First-principles data

| crystal | space group | case | theory | remark | result |
|---|---|---|---|---|---|
| In-Ga-Zn oxide (amorphous, 2:1:2 metal atomic ratio) | - | O atom (bonded to 2 In, 1 Ga and 1 Zn; 2.67 Å from the defect) at an O vacancy holding one H (charge -1; as H on metal; the missing O was bonded to 2 Ga and 1 Zn; nearest metals Zn at 1.7 Å, Ga at 1.8 Å, Ga at 2.6 Å, Zn at 2.9 Å and In at 3.2 Å) | DFT (r2SCAN) | not checked against measurements; a learned potential made the glass; it may ionize in a larger cell; metals trap two of the electrons, and in HSE06 such forms are almost never as stable as charge +1; includes a lasting rearrangement of the glass; without the cell's charged background, about 0.2 eV higher per unit of positive charge; with the core hole its sign may differ | O 1s XPS binding energy shift (initial-state approximation) referenced to the mean of all O sites in the defect-free film 0.18 eV; initial-state O 1s core-level binding energy shift relative to the same atom in the defect-free structure -0.07 eV |
| F–Si(100)(2×1) with one Si–F bond per dimer atom | - | surface F atom (bonded to Si, and to Hf of the adsorbate; level with the adsorbate-free surface's top heavy atom; one of 2 alike) beside reacted HfCl4 (split into Cl3FHf (with F from the slab, on F) and Cl (on Si)), surface coverage 0.85 nm⁻² | PBEsol ΔSCF on r2SCAN+rVV10 geometries | its lab check passed, but had no case like this; other products may be lower | F 1s XPS binding energy referred to the vacuum level of the surface before adsorption and calibrated to a single measured peak 691.98 eV |
| pristine RuAl (110) facet | - | surface Al atom (bonded to 6 Ru and 3 Al, and to C and Ru of the adsorbate; level with the adsorbate-free surface's top heavy atom) beside intact adsorbed tricarbonyl(2,3-dimethylbutadiene)ruthenium, surface coverage 1.00 nm⁻² | PBEsol ΔSCF on r2SCAN+rVV10 geometries | its lab check passed, but had no case like this; its calibration, in a metal, may not carry over; at best metastable, as a reacted form is lower | E_B(Al 2p3/2) (E_F = 0, calibrated to one experimental line) 72.12 eV |
| the gas-phase dissociative ionization e⁻ + VO(OMe)2 → VO(OMe)⁺ + OCH3 + 2 e⁻ | - | - | ωB97M-V//ωB97X-D3(BJ) | not checked against measurements | thermodynamic threshold energy at 0 K 11.90 eV |
| zinc-blende boron nitride | - | sodium interstitial defect (Na_i), charge state +1, free-carrier scattering neglected | PBEsol (partly with r2SCAN force constants) + T-matrix and Boltzmann transport | the same calculation in r2SCAN missed its lab check on dopants that give free carriers; the defect's scattering is probably a little low | critical defect density n_c for a 10% loss of lattice thermal conductivity (LTC) at 300 K 3.1e+18 per cm³; critical defect density n_c for a 50% loss of lattice thermal conductivity (LTC) at 300 K 4.6e+19 per cm³ |
| wurtzite AlN doped with 33.3% Sc on the cation sites | - | uniform switching path through layered-hexagonal, (0001) film, ε_biax = -3%, one quasirandom Al32Sc16N48 cell | r2SCAN+rVV10 | - | spontaneous polarisation along c, taken as half the switched charge 129.2 μC cm⁻²; mean anion–cation relative displacement 1.241 Å; effective charge per anion over the polarisation reversal path -2.91 e |
| an adatom of H on free-standing monolayer PdS2 (pentagonal) | - | - | dielectric-dependent range-separated hybrid r2SCAN | such values missed their lab check | (+/0) level relative to the valence band maximum 1.14 eV; (+/0) level's depth below the conduction band minimum 1.62 eV; ε(+1/0) − E_vac -5.39 eV; (0/−) level relative to the valence band maximum 1.74 eV; (0/−) level's depth below the conduction band minimum 1.02 eV; ε(0/-1) − E_vac -4.79 eV |
| bare (0001) surface of α-Al2O3 | - | ordered monolayer of the thiol C8H18S (R-SH → RS* + H*, R = octyl, H* on a surface anion), coverage 3.41 molecules nm⁻², 2 per surface cell | rev-vdW-DF2 | this kind of calculation missed its lab check; such tilts were far too large | mean tilt angle θ of the tails relative to the surface normal 53.5 ° |
| model 2 of the SiO2/Si(110) interface | - | Si atom (bonded to 3 Si at 2.34 to 2.37 Å; 0.0 Å from the defect's centre; 1.5 Å into the Si from the interface) at a Si dangling bond (backed by three Si, a centre of the Pb family) (charge +1; 1.5 Å into the Si from the interface) in a stack | hybrid DFT (HSE06) | one small model of the interface | q_Si (IAO, ground state) 0.13 e |
| reaction Nb(CH3O)5(g) + 4 SiH3Cl(g) → NbSi2(s) + 2 SiCl2(g) + 5 CO(g) + 27/2 H2(g) | - | - | CCSD(T) with measured sublimation enthalpies and rev-vdW-DF2's formation energy of the solid | - | ΔH_r at 298 K 8.30 eV |
| SiBr4/H/Si0.5Ge0.5(100)-(2×1) with 1 ML H, i.e. one H per surface dimer atom | - | adsorbed as the whole molecule, 0.82 per square nanometre | RPBE-D3//r2SCAN+rVV10 | not checked against measurements; one random arrangement of the alloy | E_slab+ads − E_slab − E_ads,free -0.41 eV |
| baddeleyite-type hafnium oxide | - | copper interstitial defect (Cu_i), charge +2, spin 1/2, about Ci symmetry, nucleus: Hf with 7 O at 2.02 to 2.29 Å, 3.29 Å from the atom with the most spin, mean of 2 alike | hybrid DFT (HSE06) | hardly checked against measurements for such a metal; the isotropic part lacks core polarization | ¹⁷⁷Hf isotropic hyperfine parameter a_iso -1.88 MHz; b(¹⁷⁷Hf) in A∥ = a + 2b 0.07 MHz |
| layer of SiF adsorbed on the silicon-terminated (210) face of HfSi (indexed with b < c < a) | - | 1.07 nm² of surface per periodic cell | RPBE//rev-vdW-DF2 | not checked against measurements | mean formation energy per adsorbate at 15.0 per nm², referenced to HF(g), SiH4(g) and H2(g) -0.40 eV |
| gaseous HfO(OH)2⁻ | - | doublet, anion of: dihydroxooxohafnium | ωB97X-D3(BJ) | - | zero point energy (ZPE) 0.747 eV; lowest harmonic vibrational wavenumber 132 1/cm; ω_max (harmonic) 3947 1/cm |
| isolated neutral P–I atom pair | - | lowest state found, repulsive part of V(R), classical collision of moving P with stationary I, lab-frame projectile energy | scalar-relativistic r2SCAN | not checked against measurements | elastic stopping cross section at 124 eV 177 eV Å²; elastic stopping cross section at 373 eV 309 eV Å²; elastic stopping cross section at 1244 eV 519 eV Å²; elastic stopping cross section at 3732 eV 738 eV Å² |
| (0001) surface of β-Si3N4 terminated by OH (6.0 nm⁻²) and NH (6.0 nm⁻²) | - | etch step (*N)2(*NH)SiF + HF(g) + HF(g) → (*N)(*NH)SiF2 + *NH + HF(g) (HF breaking the Si-N back bond (to *N), with a second HF as the proton's relay), computational cell spanning 1.50 nm² in the surface plane | r2SCAN+rVV10 | the surface is metastable, as it has a lower form | bond length d_Si–F in the product for the bond formed in the reaction 1.60 Å; bond length d_N–H in the product for the bond formed in the reaction 1.02 Å |
| the gas-phase reaction B(OEt)3 + HF → BF(OEt)2 + EtOH | - | - | transition-state theory on r2SCAN-D4//PBE0-D3(BJ) | not checked against measurements; the barrier from the reactants' complex may be much higher | log10 of the pseudo-first-order rate coefficient (s⁻¹) at 200 °C under 100 Pa of the co-reactant -3.6; log10 of the pseudo-first-order rate coefficient (s⁻¹) at 300 °C under 100 Pa of the co-reactant -2.5; log10 of the pseudo-first-order rate coefficient (s⁻¹) at 400 °C under 100 Pa of the co-reactant -1.7 |
| bare AlN(10-10) | - | C atom (bonded to 3 H and Si; one of 3 alike) of intact adsorbed SiMe3Cl, coverage 1.08 per nm² | r2SCAN ΔSCF on r2SCAN+rVV10 geometries | not checked against measurements; at best metastable, as a reacted form is lower | C 1s photoelectron line shift in binding energy, with C coordinated to 3 H and one Si in TMCS vapor set to zero -0.44 eV; initial-state part of the C 1s shift (relative to C bonded to 3 H and Si in gaseous SiMe3Cl) 0.71 eV; final-state (screening) part of the C 1s shift (relative to C bonded to 3 H and Si in gaseous SiMe3Cl) -1.15 eV |
| SiH2(CH3)2 adsorbate on Mo(110) | - | - | detailed balance with unit sticking on RPBE//rev-vdW-DF2 | the same calculation in rev-vdW-DF2 missed its lab check on binding energies; some starts fell apart, so it may be short-lived | log10(k_des/s⁻¹) at 200 °C 4.4; log10(k_des/s⁻¹) at 300 °C 6.6; log10(k_des/s⁻¹) at 400 °C 8.0 |
| indium gallium zinc oxide | R3m | gold at the indium position (Au_In) | DFT (r2SCAN) | - | d_min(Au–O), q = +2 2.03 Å; off-center displacement of Au (charge state +2) 0.00 Å; d_min(Au–O), q = +1 2.05 Å; off-center displacement of Au (charge state +1) 0.01 Å; d_min(Au–O), q = 0 2.06 Å; off-center displacement of Au (charge state 0) 0.02 Å |
| the gas-phase dissociation Sb(NMe2)⁻ → Sb + NMe2⁻ | - | - | ωB97M-V//ωB97X-D3(BJ) | not checked against measurements | reaction energy for dissociation at 0 K 2.47 eV |
| H-terminated Si(001)-(2×1) | - | neutral N atom on Si's site, calculated in a cell of 2.36 square nanometers | r2SCAN+rVV10 | includes a rearrangement of the surface | mean length of the N atom's bonds to the host (in the top atomic layer) 1.98 Å; mean length of the N atom's bonds to the host (in the third atomic layer (between the dimer rows)) 1.84 Å; mean length of the N atom's bonds to the host (in the third atomic layer (under a dimer row)) 1.81 Å; mean length of the N atom's bonds to the host (in the fourth atomic layer (between the dimer rows)) 1.84 Å; mean length of the N atom's bonds to the host (in the fourth atomic layer (under a dimer row)) 1.83 Å; mean length of the N atom's bonds to the host (in the sixth atomic layer) 1.84 Å |
| amorphous In-Ga-Zn oxide (In:Ga:Zn = 4:1:1) | - | H atom (of a hydroxyl; nearest O at 1.012 and 1.62 Å; its O has Zn at 2.10 Å (which has 4 O), In at 2.17 Å (5 O), In at 2.27 Å (5 O)) at an O vacancy holding two H (charge +2; as one H on metal and a hydroxyl; the missing O was bonded to 3 In and 1 Zn; nearest metals Zn at 1.9 Å, In at 2.1 Å, In at 2.2 Å, In at 2.4 Å and In at 3.6 Å) | DFT (r2SCAN) | such values missed their lab check, which had only other elements; a learned potential made the glass | C_Q (e²qQ/h) of ²H 0.165 MHz; EFG asymmetry parameter η 0.04 |
| gaseous Ga(CF3)3 | - | name: tris(trifluoromethyl)gallium | PBE0-D3(BJ)//ωB97X-D3(BJ) | - | vertical ionization potential 11.39 eV |
| HfZrO4 | Pc | Al on Hf's site next to interstitial H, polar orthorhombic phase, Hf and Zr in alternate (001) planes, charge 0, C1 symmetry, atom: the defect's H, with 1 O, 1 Zr and 1 Hf as neighbours | DFT (r2SCAN) | - | on-site force constant along the stiffest axis (all other atoms fixed) 42.6 eV/Å²; self-force constant along the middle principal axis with the rest of the lattice frozen 4.20 eV/Å²; on-site IFC (softest axis, other atoms fixed) 1.33 eV/Å²; harmonic ZPE(H) − ZPE(D) 89 meV |
| amorphous SiO2 with an areal fluorine density of 4.1 atoms/nm² | - | etch step (*O)SiF3 + CHF3(g) → *OCHF2 + SiF4(g) (CHF3 breaking the last Si-O back bond; once the site has reacted with 1 HF), Si site, reactant r(Si-F) = 1.56, 1.57, 1.57 Å and r(Si-O) = 1.61 Å, rupture of the 1.61 Å bond, A_cell = 1.45 nm² | HSE06-D3(BJ)//r2SCAN+rVV10 | r2SCAN+rVV10 missed its lab check on barriers; one patch of a glass that a learned potential made; one site of one small amorphous model; the surface is metastable, as it has a lower form | energy barrier from the adsorbed reactants to the transition state 2.67 eV; TS energy relative to isolated reactants 2.52 eV; ΔE‡_rev (adsorbed products → TS) 2.71 eV; ΔE_overall (maximum of later-state minus earlier-state energy, incl. desorption) 2.67 eV |
| wurtzite AlN doped with 33.3% La on the cation sites | - | (0001) thin film under +2% biaxial strain, one quasirandom Al32La16N48 supercell | r2SCAN+rVV10 | - | cell volume normalized per cation site 27.29 Å³; c/a axial ratio 1.541; mean internal coordinate u 0.3904; mean in-plane stress (tensile positive) 4.2 GPa |
| L10 PtCd | - | - | RPBE + Boltzmann transport | the same calculation in r2SCAN missed its lab check | electrical resistivity due to phonon scattering at 295 K, current along a 5.56 micro-ohm cm; electron-phonon resistivity at 295 K along [001] 3.20 micro-ohm cm; phonon-limited electrical resistivity at 295 K, averaged over directions 4.46 micro-ohm cm |
| In-Ga-Zn oxide (amorphous, 1:1:4 metal atomic ratio) | - | O atom (bonded to 2 Ga and 1 Zn; 2.79 Å from the defect) at an O vacancy holding one H (charge +1; as H on metal; the missing O was bonded to 1 Ga and 2 Zn; nearest metals Ga at 1.7 Å, Zn at 1.9 Å, Zn at 2.9 Å, Ga at 3.4 Å and Zn at 3.4 Å) | DFT (r2SCAN) | not checked against measurements; a learned potential made the glass; without the cell's charged background, about 0.2 eV higher per unit of positive charge; with the core hole its sign may differ | O 1s XPS binding energy shift (initial-state approximation) referenced to the mean of all O sites in the defect-free film 0.30 eV; initial-state O 1s core-level binding energy shift relative to the same atom in the defect-free structure 0.16 eV |
| Cl_i in a-In-Zn-O (In:Zn = 5:1) | - | electron chemical potential at the CBM, ½Cl2 as the reservoir | HSE06 (relaxed in HSE06) | a learned potential made the glass; not checked against measurements | formation energy standard deviation among defect sites, charge -1 0.49 eV |
| otherwise clean Ge(001)-(2×1) surface | - | reaction H* + Cl* → HCl(g) (recombinative desorption) at the two atoms of one dimer (Ge-H and Sn-Cl), cell cross-section 2.56 nm² parallel to the surface | transition-state theory on rev-vdW-DF2//r2SCAN+rVV10 | r2SCAN+rVV10 missed its lab check on barriers; the products lie above the transition state; the reference surface relaxed to a lower form | log₁₀ of the first-order rate constant for barrier crossing at 300 °C, in s⁻¹ 1.7; log₁₀ of the first-order rate constant for barrier crossing at 400 °C, in s⁻¹ 3.4; log₁₀ of the first-order rate constant for barrier crossing at 500 °C, in s⁻¹ 4.6 |
| iridium | Fm-3m | (100) facet, without surface reconstruction | r2SCAN+rVV10 on rescaled PBEsol geometries | not checked against measurements | surface energy per unit area 3.5 J/m2 |